GGA-PBEsol run on WMo2N3 in P-6m2, (11-20) facet, thickness t = 4.3 Å finished: surface energy = 2.3 J/m²